DFT results

SOGGA predicts that Ba3Mg6CuAg2In3 (Fmm2, No. 42) (remark: doubtful: it includes the strain energy of another functional's geometry) has a BaMg2AgIn–BaMg2CuIn mixing energy (I4mm endmembers as reference) of 0.095 meV per atom.
r2SCAN meta-GGA gives Ba3Mg6Cu2AgIn3 (Fmm2, No. 42) (remark: doubtful: it includes the strain energy of another functional's geometry) a BaMg2AgIn–BaMg2CuIn mixing energy (I4mm endmembers as reference) of -6.048 meV per atom.